Q: What does HSE06 on r2SCAN+rVV10 geometries give for hexagonal wurtzite ZnO with 2.08% oxygen deficiency in the form of uncompensated vacancies (zero stress, Zn48O47 supercell, lowest-energy unconstrained polarization switching path found for 48 formula units)?
A: The calculated band gap (at the transition state) is 2.56 eV.

Task: estimate the hybrid DFT (HSE06) result for Au on Ge's site in α-GeTe (space group R3m) (with the pure elements as reservoirs) (remark: not checked against measurements).
Answer: formation energy with Fermi level in mid gap -0.11 eV, most stable charge with Fermi level in mid gap -1 e and formation energy with Fermi level at valence band top (charge -1) 0.26 eV

Q: What does RPBE at r2SCAN's lattice give for substitutional S next to substitutional C (S_Si–C_Si) in diamond cubic Si (space group Fd-3m) (charge +1, C3v symmetry, local vibrational mode: the only one, 2-fold degenerate)?
A: The harmonic wavenumber (64-site cell, one k-point) is 740 cm-1.

Task: estimate the r2SCAN-D4//ωB97X-D3(BJ) result for electron-impact cracking of CHClI gas to CClI⁺ + H + 2e⁻ (remark: not checked against measurements).
Answer: thermochemical threshold energy at 0 K 12.21 eV